Simulation summary

- La4Sb3As in Cmmm: DFT-HSE06 calculated bandgap energy 0.00 eV
- Ba2Pt5Cu5 in Pmmm: DFT-r2SCAN Fermi-level density of states 0.29 per eV per atom